Computed values

* the gas-phase reaction CrBr2 → CrBr + Br: CCSD(T)//PBE0-D3(BJ) (remark: the program warned about an electronic state) reaction enthalpy for bond cleavage at 298 K 318.3 kJ mol⁻¹
* alpha-quartz SiO₂, Zr–H complex (Zr_Si–Hᵢ), spin-polarized, total moment 1 μB at charge state 0 and 0 μB at charge state -1, not the lowest-energy structure but a metastable one at charge state -1: HISS (remark: one charge is never the lowest (negative U)) generalised configuration coordinate offset ΔQ between the 0 and -1 charge states 10.94 amu^½ Å, maximum displacement of any atom between the q = 0 and q = -1 geometries 1.41 Å
* Al(CH₃)₂Cl* → Al(CH₃)₂* + Cl* on the Al-terminated Al₃Ti(110) surface with 3.6 CH₃CH(CH₃)O/nm² preadsorbed, periodic surface cell of 1.4 square nanometres: harmonic transition-state theory on RPBE//rev-vdW-DF2 (remark: the layer rearranges into a higher form than its reference, and a lower one may exist; an adsorbed state may be short-lived; the saddle has no imaginary mode on a rigid slab; may be too fast, as any rise to the separated fragments isn't counted; the reactant is unbound in this method, so this means little) 200 °C forward rate constant, log10(k/s⁻¹) 5.4, 300 °C forward rate constant, log10(k/s⁻¹) 6.5, 400 °C forward rate constant, log10(k/s⁻¹) 7.4
* 4H-SiC, F–Sc complex (FC–ScSi), 4H polytype, charge +1, spin 1/2, on the hexagonal site of C and the quasi-cubic site of Si, about Cs symmetry, nucleus: Si with 4 C at 1.87 to 1.90 Å, 2.92 Å from the atom with the most spin, mean of 2 alike: r2SCAN on HSE06 geometries site spin magnetisation (Voronoi-cell integration) 0.018 electrons
* nitrided SiO2 on 4H-SiC(11-20), C atom (bonded to 1 C at 1.63 Å and 3 Si at 1.91 to 1.95 Å; bonded to the added C; 3.6 Å into the 4H-SiC from the interface) at C on Si's site (charge 0; 2.3 Å into the 4H-SiC from the interface) in a stack: r2SCAN ΔSCF on HSE06 geometries (remark: atoms' shifts narrowly missed their lab check; one small model of the interface) C 1s XPS peak shift toward higher binding energy relative to the mean line inside defect-free 4H-SiC 0.67 eV
* SiH₃CH₃ adsorbed on the Si-terminated (101̄2) face of NbSi₂ after preadsorption of 3.9 N(CH₃)₂ species per nm², periodic surface cell of 1.53 square nanometres: rev-vdW-DF2 (remark: this method missed its lab check on clean surfaces; an adsorbed state may be short-lived; it binds differently on the clean surface) ΔΔE_ads vs. clean surface (positive = weaker binding) 0.55 eV
* amorphous In-Ga-Zn oxide (In:Ga:Zn = 5:1:3), O atom (bonded to 2 In and 1 Zn at 2.00 to 2.08 Å), defect-free, quenched sample 5: r²SCAN (remark: such values missed their lab check; a learned potential made the glass) electric quadrupole coupling constant C_Q of the O-17 nucleus 5.54 MHz, quadrupole asymmetry parameter η 0.32
* non-crystalline Ga-Zn oxide of metal composition Ga:Zn = 5:1, O atom (bonded to 3 Ga; 2.34 Å from the defect) at an O vacancy holding one H (charge -1; as H on metal; the missing O was bonded to 2 Ga and 2 Zn; nearest metals Zn at 1.6 Å, Ga at 1.8 Å, Ga at 2.1 Å, Zn at 2.2 Å and Ga at 3.2 Å): LAK on r2SCAN geometries (remark: such values missed their lab check; a learned potential made the glass; metals trap two of the electrons) electric quadrupole coupling constant C_Q of the O-17 nucleus -5.39 MHz